Calculated properties

OsAl in Pm-3m, La migration by the vacancy mechanism, starting from La on Os's site and a vacancy of Os, whose lowest pair has La moved to Al's site, rich limits set by the pure elements or spontaneous vacancies, ignoring other compounds / r2SCAN (remark: this method missed its lab check; an upper bound; diffusion in real samples may be far faster) / activation energy for diffusion including vacancy formation in the osmium-rich limit 3.92 eV / activation energy for diffusion including vacancy formation in the aluminum-rich limit 3.04 eV
Ti₂CN in I4₁/amd, #141, Sc diffusion by exchange with a vacancy, atomically ordered alloy, impurity substituting for titanium and paired with a vacant titanium site / PBEsol on r2SCAN geometries (remark: the same calculation in r2SCAN missed its lab check; diffusion in real samples may be far faster) / Ea for diffusion, equilibrium cv, vs. bulk Ti 10.65 eV
AuAl2 in Fm-3m, Si migration by the vacancy mechanism, on Al's site, paired with a vacancy of Al, rich limits set by the pure elements or spontaneous vacancies, ignoring other compounds / r2SCAN (remark: this method missed its lab check; diffusion in real samples may be far faster) / activation energy for diffusion including vacancy formation in the gold-rich limit 2.31 eV / activation energy for diffusion including vacancy formation in the aluminum-rich limit 3.04 eV
Ti₃SiC₂ in P6₃/mmc, #194, Ga diffusion by exchange with a vacancy, replacing silicon, with a silicon-site vacancy as its partner / optB86b-vdW on r2SCAN geometries (remark: the same calculation in r2SCAN missed its lab check; diffusion in real samples may be far faster) / Ea for diffusion, equilibrium cv, vs. bulk Si 3.20 eV
Ru2Al3 in I4/mmm, Ti migration by the vacancy mechanism, on Al's site, paired with a vacancy of Al, rich limits set by the pure elements or spontaneous vacancies, ignoring other compounds / r2SCAN (remark: this method missed its lab check; a lower, disordered structure isn't counted; an upper bound; diffusion in real samples may be far faster) / activation energy for diffusion including vacancy formation in the ruthenium-rich limit 3.06 eV / activation energy for diffusion including vacancy formation in the aluminum-rich limit 4.34 eV
ScAl in Pm-3m, Al migration by the vacancy mechanism, self-diffusion, rich limits set by the pure elements or spontaneous vacancies, ignoring other compounds / RPBE on r2SCAN geometries (remark: the same calculation in r2SCAN missed its lab check; the whole cell distorts, so it may depend on the cell's size; an upper bound; diffusion in real samples may be far faster) / activation energy for diffusion including vacancy formation in the scandium-rich limit 2.76 eV / activation energy for diffusion including vacancy formation in the aluminum-rich limit 3.63 eV
ZrC in Fm-3m, #225, Sb diffusion by exchange with a vacancy, substitutional on the C site, paired with a C vacancy, chemical potentials limited by the elemental phases or spontaneous vacancy formation, competing compounds neglected / r2SCAN (remark: this method missed its lab check; diffusion in real samples may be far faster) / activation energy for diffusion including vacancy formation in the zirconium-rich limit 3.27 eV / activation energy for diffusion including vacancy formation in the carbon-rich limit 4.42 eV
MoN in Pnma, #62, Ta diffusion by exchange with a vacancy, Mo-site substitution plus Mo vacancy, b < c < a cell convention, element-rich limits at the elemental phases or spontaneous vacancy onset, ignoring other compounds / RPBE on r2SCAN geometries (remark: the same calculation in r2SCAN missed its lab check; the perfect host can distort, which makes this less sure; a lower path may be missing; diffusion in real samples may be far faster) / activation energy for diffusion including vacancy formation in the molybdenum-rich limit 3.15 eV / activation energy for diffusion including vacancy formation in the nitrogen-rich limit 2.71 eV
RhAl in Pm-3m, Sc migration by the vacancy mechanism, on Rh's site, paired with a vacancy of Rh, rich limits set by the pure elements or spontaneous vacancies, ignoring other compounds / r2SCAN (remark: this method missed its lab check; may not be converged with the cell's size; an upper bound; diffusion in real samples may be far faster) / activation energy for diffusion including vacancy formation in the rhodium-rich limit 5.33 eV / activation energy for diffusion including vacancy formation in the aluminum-rich limit 3.55 eV
MoC in P-6m2, #187, Fe diffusion by exchange with a vacancy, substitutional on the C site, paired with a C vacancy, chemical potentials limited by the elemental phases or spontaneous vacancy formation, competing compounds neglected / PBEsol on r2SCAN geometries (remark: the same calculation in r2SCAN missed its lab check; a lower path may be missing; diffusion in real samples may be far faster) / activation energy for diffusion including vacancy formation in the molybdenum-rich limit 3.97 eV / activation energy for diffusion including vacancy formation in the carbon-rich limit 4.42 eV
HfN in Fm-3m, Cd migration by the vacancy mechanism, on N's site, paired with a vacancy of N, rich limits set by the pure elements or spontaneous vacancies, ignoring other compounds / r2SCAN (remark: this method missed its lab check; diffusion in real samples may be far faster) / activation energy for diffusion including vacancy formation in the hafnium-rich limit 2.91 eV / activation energy for diffusion including vacancy formation in the nitrogen-rich limit 3.80 eV
Ni2Al3 in P-3m1, Ti migration by the vacancy mechanism, on Al's site, paired with a vacancy of Al, rich limits set by the pure elements or spontaneous vacancies, ignoring other compounds / optB86b-vdW on r2SCAN geometries (remark: the same calculation in r2SCAN missed its lab check; an upper bound; diffusion in real samples may be far faster) / activation energy for diffusion including vacancy formation in the nickel-rich limit 2.47 eV / activation energy for diffusion including vacancy formation in the aluminum-rich limit 3.49 eV
VN in P-6m2, #187, Os diffusion by exchange with a vacancy, substitutional on the N site, paired with a N vacancy, chemical potentials limited by the elemental phases or spontaneous vacancy formation, competing compounds neglected / r2SCAN (remark: this method missed its lab check; diffusion in real samples may be far faster) / activation energy for diffusion including vacancy formation in the vanadium-rich limit 3.12 eV / activation energy for diffusion including vacancy formation in the nitrogen-rich limit 5.83 eV
NbN in P-6m2, Pd migration by the vacancy mechanism, on N's site, paired with a vacancy of N, rich limits set by the pure elements or spontaneous vacancies, ignoring other compounds / optB86b-vdW on r2SCAN geometries (remark: the same calculation in r2SCAN missed its lab check; an upper bound; diffusion in real samples may be far faster) / activation energy for diffusion including vacancy formation in the niobium-rich limit 4.32 eV / activation energy for diffusion including vacancy formation in the nitrogen-rich limit 6.99 eV
Ti₅Si₃ in P6₃/mcm, #193, Fe diffusion by exchange with a vacancy, substitutional on the Ti site, paired with a Ti vacancy, chemical potentials limited by the elemental phases or spontaneous vacancy formation, competing compounds neglected / RPBE on r2SCAN geometries (remark: the same calculation in r2SCAN missed its lab check; a lower path may be missing; diffusion in real samples may be far faster) / activation energy for diffusion including vacancy formation in the titanium-rich limit 5.18 eV / activation energy for diffusion including vacancy formation in the silicon-rich limit 3.97 eV
TiSi2 in Cmcm, Ge migration by the vacancy mechanism, on Si's site, paired with a vacancy of Si, axes a < c < b, rich limits set by the pure elements or spontaneous vacancies, ignoring other compounds / RPBE on r2SCAN geometries (remark: the same calculation in r2SCAN missed its lab check; diffusion in real samples may be far faster) / activation energy for diffusion including vacancy formation in the titanium-rich limit 0.70 eV / activation energy for diffusion including vacancy formation in the silicon-rich limit 1.39 eV
HfC in Fm-3m, Al migration by the vacancy mechanism, on C's site, paired with a vacancy of C, rich limits set by the pure elements or spontaneous vacancies, ignoring other compounds / PBEsol on r2SCAN geometries (remark: the same calculation in r2SCAN missed its lab check; diffusion in real samples may be far faster) / activation energy for diffusion including vacancy formation in the hafnium-rich limit 2.81 eV / activation energy for diffusion including vacancy formation in the carbon-rich limit 4.02 eV
TaN in P-62m, #189, Sc diffusion by exchange with a vacancy, substitutional on the Ta site, paired with a Ta vacancy, chemical potentials limited by the elemental phases or spontaneous vacancy formation, competing compounds neglected / RPBE on r2SCAN geometries (remark: the same calculation in r2SCAN missed its lab check; may not be converged with the cell's size; diffusion in real samples may be far faster) / activation energy for diffusion including vacancy formation in the tantalum-rich limit 6.14 eV / activation energy for diffusion including vacancy formation in the nitrogen-rich limit 4.18 eV
NbSi2 in P6222, Co migration by the vacancy mechanism, on Si's site, paired with a vacancy of Si, rich limits set by the pure elements or spontaneous vacancies, ignoring other compounds / r2SCAN (remark: this method missed its lab check; diffusion in real samples may be far faster) / activation energy for diffusion including vacancy formation in the niobium-rich limit 2.20 eV / activation energy for diffusion including vacancy formation in the silicon-rich limit 3.00 eV
TiN in Fm-3m, #225, Os diffusion by exchange with a vacancy, substitutional on the Ti site, paired with a Ti vacancy, chemical potentials limited by the elemental phases or spontaneous vacancy formation, competing compounds neglected / r2SCAN (remark: this method missed its lab check; diffusion in real samples may be far faster) / activation energy for diffusion including vacancy formation in the titanium-rich limit 5.49 eV / activation energy for diffusion including vacancy formation in the nitrogen-rich limit 3.28 eV
HfB₂ in P6/mmm, #191, Y diffusion by exchange with a vacancy, substitutional on the Hf site, paired with a Hf vacancy, chemical potentials limited by the elemental phases or spontaneous vacancy formation, competing compounds neglected / PBEsol on r2SCAN geometries (remark: the same calculation in r2SCAN missed its lab check; may not be converged with the cell's size; diffusion in real samples may be far faster) / activation energy for diffusion including vacancy formation in the hafnium-rich limit 11.90 eV / activation energy for diffusion including vacancy formation in the boron-rich limit 8.66 eV
AlRu in Pm-3m, #221, vanadium diffusion by exchange with a vacancy, substitutional on the Al site, paired with an Al vacancy, chemical potentials limited by the elemental phases or spontaneous vacancy formation, competing compounds neglected / optB86b-vdW on r2SCAN geometries (remark: the same calculation in r2SCAN missed its lab check; a lower, disordered structure isn't counted; a lower path may be missing; the vacancy wasn't relaxed in its final electronic state; diffusion in real samples may be far faster) / activation energy for diffusion including vacancy formation in the ruthenium-rich limit 5.90 eV / activation energy for diffusion including vacancy formation in the aluminum-rich limit 7.15 eV
TiB₂ in P6/mmm, #191, In diffusion by exchange with a vacancy, substitutional on the Ti site, paired with a Ti vacancy, chemical potentials limited by the elemental phases or spontaneous vacancy formation, competing compounds neglected / r2SCAN (remark: this method missed its lab check; may not be converged with the cell's size; diffusion in real samples may be far faster) / activation energy for diffusion including vacancy formation in the titanium-rich limit 10.66 eV / activation energy for diffusion including vacancy formation in the boron-rich limit 7.29 eV
Ta in Im-3m, #229, K diffusion by exchange with a vacancy, replacing tantalum, with a tantalum-site vacancy as its partner / PBEsol on r2SCAN geometries (remark: the same calculation in r2SCAN missed its lab check on differences between solutes; may not be converged with the cell's size) / activation energy for diffusion including vacancy formation, thermal equilibrium vacancies 3.04 eV / Q at fixed vacancy concentration -0.24 eV
V₂N in P-31m, #162, Si diffusion by exchange with a vacancy, substitutional on the V site, paired with a V vacancy, chemical potentials limited by the elemental phases or spontaneous vacancy formation, competing compounds neglected / optB86b-vdW on r2SCAN geometries (remark: the same calculation in r2SCAN missed its lab check; diffusion in real samples may be far faster) / activation energy for diffusion including vacancy formation in the vanadium-rich limit 4.89 eV / activation energy for diffusion including vacancy formation in the nitrogen-rich limit 3.25 eV
Ta2AlC in P63/mmc, Ni migration by the vacancy mechanism, on Al's site, paired with a vacancy of Al / PBEsol on r2SCAN geometries (remark: the same calculation in r2SCAN missed its lab check; a lower path may be missing; diffusion in real samples may be far faster) / Ea for diffusion, equilibrium cv, vs. bulk Al 3.82 eV
NbC in Fm-3m, #225, Ag diffusion by exchange with a vacancy, substitutional on the Nb site, paired with a Nb vacancy, chemical potentials limited by the elemental phases or spontaneous vacancy formation, competing compounds neglected / r2SCAN (remark: this method missed its lab check; an upper bound; diffusion in real samples may be far faster) / activation energy for diffusion including vacancy formation in the niobium-rich limit 6.55 eV / activation energy for diffusion including vacancy formation in the carbon-rich limit 6.49 eV
WC in P-6m2, #187, Pt diffusion by exchange with a vacancy, substitutional on the C site, paired with a C vacancy, chemical potentials limited by the elemental phases or spontaneous vacancy formation, competing compounds neglected / r2SCAN (remark: this method missed its lab check; an upper bound; diffusion in real samples may be far faster) / activation energy for diffusion including vacancy formation in the tungsten-rich limit 5.24 eV / activation energy for diffusion including vacancy formation in the carbon-rich limit 5.70 eV
TaSi₂ in P6₂22, #180, Re diffusion by exchange with a vacancy, substitutional on the Ta site, paired with a Ta vacancy, chemical potentials limited by the elemental phases or spontaneous vacancy formation, competing compounds neglected / optB86b-vdW on r2SCAN geometries (remark: the same calculation in r2SCAN missed its lab check; an upper bound; diffusion in real samples may be far faster) / activation energy for diffusion including vacancy formation in the tantalum-rich limit 8.39 eV / activation energy for diffusion including vacancy formation in the silicon-rich limit 7.03 eV
MoSi2 in I4/mmm, Ir migration by the vacancy mechanism, on Mo's site, paired with a vacancy of Mo, rich limits set by the pure elements or spontaneous vacancies, ignoring other compounds / r2SCAN (remark: this method missed its lab check; may not be converged with the cell's size; an upper bound; diffusion in real samples may be far faster) / activation energy for diffusion including vacancy formation in the molybdenum-rich limit 9.90 eV / activation energy for diffusion including vacancy formation in the silicon-rich limit 8.49 eV
Ir in Fm-3m, Os migration by the vacancy mechanism, on Ir's site, paired with a vacancy of Ir / optB86b-vdW on r2SCAN geometries (remark: the same calculation in r2SCAN missed its lab check on differences between solutes) / activation energy for diffusion including vacancy formation, thermal equilibrium vacancies 4.88 eV / Q at fixed vacancy concentration 3.13 eV